Calculated properties

r²SCAN+rVV10 with HSE06 band edges gives a hexagonal AgCoO2(0001)/rhombohedral Ga2O3(0001) junction a valence band discontinuity ΔEv (positive if higher in AgCoO2) of 2.48 eV and a conduction band discontinuity ΔEc (positive if higher in AgCoO2) of 0.639 eV.

r²SCAN+rVV10 gives a film of monoclinic Ga2Se3(010) on cubic ZnSe(110) a work of separation (WoS) of 0.997 J/m², a shortest interfacial contact distance of 2.42 Å and an interfacial dipole shift of -0.385 eV.

r²SCAN+rVV10 gives the VO(OH)2 homobilayer a reversible work of separation per unit interface area of 0.903 J/m², a shear stiffness of 174 GPa/nm and an interlayer gap between outermost atomic planes of 0.455 Å.

r²SCAN+rVV10 gives Pna21 MgSiN2(100) on Pn-3m Ag2O(110) a work of separation (WoS) of 2.01 J/m², a shortest interfacial contact distance of 1.72 Å and an interfacial dipole shift of 1.18 eV.

r²SCAN gives the (104) surface of Al2Pt2Sr (space group I4/mmm, tetragonal) an E_surf of 1.13 J/m².

r²SCAN+rVV10 with HSE06 band edges predicts that a cubic ZnS(110)/cubic SrTiO3(110) junction has a valence band discontinuity ΔEv (positive if higher in ZnS) of 1.97 eV and a conduction band discontinuity ΔEc (positive if higher in ZnS) of 2.04 eV.

r²SCAN+rVV10 gives the 2D heterostructure MoSTe/MoSe2 an interlayer adhesion energy of 17.9 meV/Å^2, a separation between the two sheets of 3.73 Å and a dipole-induced potential step at the interface of -0.118 eV.

r²SCAN+rVV10 with HSE06 band edges gives a monoclinic Li3TaO4(001)/B1 LiF(100) junction a valence band discontinuity ΔEv (positive if higher in Li3TaO4) of 2.33 eV and a conduction band discontinuity ΔEc (positive if higher in Li3TaO4) of -3.36 eV.

r²SCAN+rVV10 predicts that bilayer Ni2SbTe2 has an interlayer normal stiffness of 45.4 GPa/nm, a shear stiffness of 29.2 GPa/nm and an interlayer gap between outermost atomic planes of 2.97 Å.

r²SCAN+rVV10 gives Pm-3m HfIr3(100) on Fm-3m TaN(100) a work of separation (WoS) of 4.53 J/m², a shortest interfacial contact distance of 2.38 Å and a V_CPD of 2.04 eV.

r²SCAN+rVV10 predicts that an Ag(001) coating on Ta-terminated TaN(0001) (tungsten carbide structure) has an interfacial cleavage energy of 3.47 J/m², an interfacial work of adhesion (bounded above by 2γ of the metal) of 2.59 J/m², an equilibrium contact angle of 0 deg and a separation between the metal and substrate slabs of 2.33 Å.

r²SCAN+rVV10 gives a film of hexagonal Ta5N6(0001) on cubic PrB6(111) a work of separation (WoS) of 1.93 J/m², a shortest interfacial contact distance of 2.41 Å and a V_CPD of -0.0728 eV.

r²SCAN with HSE06 band edges gives the interface between PtGe and Ge(110) a Schottky barrier Φn of 0.682 eV and a Schottky barrier Φp of -0.0293 eV.

r²SCAN+rVV10 gives a film of tetragonal In2S3(001) on tetragonal BaSrTi2O6(110) [perovskite (100)] a work of separation (WoS) of 0.962 J/m², a shortest interfacial contact distance of 2.24 Å and an interfacial dipole shift of 0.628 eV.

r²SCAN+rVV10 gives a film of face-centered cubic Au(110) on cubic CsAu(110) a shortest interfacial contact distance of 2.74 Å and an interfacial dipole shift of 2.03 eV.

HSE06 with r²SCAN's spin-orbit shift predicts that the 2D heterostructure MgBr2/PbBi2Te4 has a computed band gap of MgBr2 of 5.90 eV.

r²SCAN+rVV10 with HSE06 band edges predicts that a cubic ZnS(110)/anosovite-type Ta3N5(001) junction, lattice match 2 has a valence band discontinuity ΔEv (positive if higher in ZnS) of -0.381 eV and a conduction band discontinuity ΔEc (positive if higher in ZnS) of 0.788 eV.

r²SCAN+rVV10 with HSE06 band edges gives a cubic GaAs(111)B/orthorhombic RuGa2(001) junction a valence band discontinuity ΔEv (positive if higher in GaAs) of -0.789 eV and a conduction band discontinuity ΔEc (positive if higher in GaAs) of -0.0720 eV.

HSE06 with spin-orbit coupling where it matters, at 300 K predicts that Zn4Se3S (space group R3m, rhombohedral) has a conduction-band DOS effective mass from HSE06 of 0.16 m_e.

r²SCAN+rVV10 gives a film of trigonal SnSe2(0001) on orthorhombic SiSe2(100) a work of separation (WoS) of 0.126 J/m², a shortest interfacial contact distance of 3.60 Å and an interfacial dipole shift of 0.106 eV.

r²SCAN+rVV10 with HSE06 band edges predicts that a Pt3Sn(111) coating on TiO2(001) (anatase structure) has a Schottky barrier Φn of 0.540 eV.

HSE06 with r²SCAN's spin-orbit shift predicts that the 2D heterostructure CaI2/SbI3 has a computed band gap of SbI3 of 2.42 eV and a computed band gap of CaI2 of 4.65 eV.

r²SCAN predicts that a Ru3Cu gate on Al2O3 (remark: a learned potential made the glass; this method failed a lab check: effective work function on HfO₂) has an effective work function of 4.43 eV.

r²SCAN+rVV10 with HSE06 band edges predicts that a cubic InSb(100)/B1 MgO(100) junction has a valence band discontinuity ΔEv (positive if higher in InSb) of 3.26 eV and a conduction band discontinuity ΔEc (positive if higher in InSb) of -3.34 eV.